First-principles data

crystal	symmetry	system	expt.	theory	remark	result
(011) Mo2C surface	Pnnm, #58	-	Mo2C (phase not stated): work function 4.74 eV	r²SCAN	-	WF 4.17 eV
(11-3) Y2IrO6 surface	P2_1/c, #14	-	-	r²SCAN	-	surface energy per unit area 1.01 J m-2
VZn	P4/nmm	(001) surface	-	r²SCAN	-	surface energy per unit area 1.32 J m-2
CrFe3Co4	R-3m	-	-	r²SCAN	-	total magnetic moment per atom 2.24 μB/atom
Sr2BiI	Fd-3m, #227	-	-	r2SCAN+rVV10	-	total magnetic moment per atom 0.00 μB/atom
CaPt2Al2	I4/mmm, #139	-	-	r²SCAN	-	rigidity modulus 39 GPa; Young's modulus E 104 GPa
chalcopyrite CaGeN2	-	-	-	DD-RSH-CAM with spin-orbit coupling	-	calculated electronic band gap 4.44 eV
Ga2SnO4	Ama2, #40	-	-	HSE06	-	E_f -1.71 eV atom⁻¹
YPaO4	R-3m	-	-	HSEsol	-	calculated electronic band gap 3.99 eV
(20-21) CaMgPCl surface	P6_3mc, #186	-	-	r²SCAN	may be polar	surface energy per unit area 0.69 J m-2
NaPaO3	Pnma	(121) surface	-	r²SCAN	-	surface energy per unit area 1.06 J m-2
LiGdHg10Se4S8	P1, #1	-	-	r2SCAN+rVV10	-	E_f -0.47 eV atom⁻¹
K8Ba8Nb7ReS32	Pm, #6	-	-	r²SCAN	-	E_f -1.63 eV atom⁻¹
Bi3Al5O12	Ia-3d, #230	-	-	HSE06	-	calculated smallest direct gap 4.59 eV
La6Bi8O21	C2/m, #12	-	-	r²SCAN	-	rigidity modulus 19 GPa; Young's modulus E 47 GPa
(100) tetragonal perovskite KNbO3 surface	-	-	-	r²SCAN	-	surface energy per unit area 0.87 J m-2
La2YMgSiN5	P-1, #2	-	-	r2SCAN+rVV10	-	incompressibility 140 GPa
CsTlF3	Fm-3m, #225	-	-	r2SCAN+rVV10	-	density 6.12 g/cc; decomposition energy (negative if stable) 6 meV atom⁻¹; crystal binding energy relative to isolated atoms 3.63 eV atom⁻¹
(0001) Hf2GeTe2 surface	P6_3/mmc, #194	-	-	r2SCAN+D4	-	surface energy per unit area 0.16 J m-2
Lu5Ge3	I4/mcm	-	-	r²SCAN	-	total magnetic moment per atom 0.07 μB/atom
SnBr2F2	I4/mmm, #139	-	-	rev-vdW-DF2	-	density 3.97 g/cc; decomposition energy (negative if stable) -18 meV atom⁻¹
Ni21Ga2B6	Fm-3m, #225	-	-	r²SCAN	-	density 8.56 g/cc; decomposition energy (negative if stable) -10 meV atom⁻¹; crystal binding energy relative to isolated atoms 5.11 eV atom⁻¹; density of states at the Fermi level 0.53 per eV per atom
Pb3Bi24ThTe12Se12S4	Cm	(001) surface	-	RPBE	-	RPBE adsorption energy of H 0.66 eV
RbHf2N3	P-3m1, #164	-	-	r²SCAN	-	density 9.29 g/cc; decomposition energy (negative if stable) -78 meV atom⁻¹; crystal binding energy relative to isolated atoms 6.23 eV atom⁻¹
Ag2TiS3	Cmce, #64	-	-	HSE06	-	calculated smallest direct gap 1.25 eV; calculated band gap with SOC 0.95 eV
La2O2Se	P-3m1, #164	-	-	the study of doping limits (r2SCAN, against HSE06's band edges)	-	depth of the n-type pinning level below the bottom of the conduction band -0.36 eV; p-type doping limit relative to the valence band maximum -0.02 eV
Ti3SiC	Cmcm, #63	-	-	r²SCAN	-	E_f -0.87 eV atom⁻¹
Ge10Si3O26	P4_2/mnm, #136	-	-	r²SCAN	-	calculated electronic band gap 2.68 eV
C8H	P-3m1	-	-	r2SCAN+rVV10	-	incompressibility 181 GPa
PdS2	C2/c, #15	H_i center	-	the study of a defect (r2SCAN+rVV10, against HSE06's band edges)	-	ΔE_f of the defect at midgap under optimal growth conditions for its formation 1.05 eV
SrRu2O6	P-31m, #162	-	-	r²SCAN	-	volume per atom 13.8 Å^3/atom
brannerite-type CoV2O6	-	-	-	r2SCAN+U+rVV10	-	density 4.39 g/cc; decomposition energy (negative if stable) -14 meV atom⁻¹